{"formula": "Cl₆K₂LaLi", "sg": "Fm3̄m", "xc": "PET-OMat-S (machine-learned potential)", "volume [Å³ per atom]": 30.2}
{"formula": "NiPdSi₂", "sg": "Pmn2₁", "case": "(100) slab, film 6.8 angstroms in thickness", "xc": "GGA-PBE", "work function [eV]": 4.62}